DFT results

DFT (PBE) gives the (001) surface of orthorhombic Bi2Se3 in Pnma (11.4 Å film) a VBM depth below vacuum of 5.52 eV.